Calculated properties

Within r2SCAN on HSE06 geometries, a Rh interstitial in monoclinic HfO₂ (charge +2, spin 1/2, about Ci symmetry, nucleus: Hf with 7 O at 2.04 to 2.25 Å and 1 Rh at 2.57 Å, 2.57 Å from the atom with the most spin, mean of 2 alike) (remark: hardly checked against measurements for such a metal; the isotropic part lacks core polarization) is found to have an A_iso(¹⁷⁷Hf) of -2.62 MHz and a dipolar ¹⁷⁷Hf hyperfine coupling constant T (A∥ = a_iso + 2T) of 0.47 MHz. The W–H complex (W_Hf–Hᵢ) in HfZrO₄ (space group Pc) (polar orthorhombic phase, Hf and Zr in alternate (001) planes, charge -1, spin 1, about C1 symmetry, nucleus: Hf with 7 O at 2.04 to 2.28 Å, 3.34 Å from the atom with the most spin) was studied in hybrid DFT (HSE06) (remark: hardly checked against measurements for such a metal; the isotropic part lacks core polarization), where its A_iso(¹⁷⁷Hf) equals 4.36 MHz and its dipolar ¹⁷⁷Hf hyperfine coupling constant T (A∥ = a_iso + 2T) equals 0.28 MHz.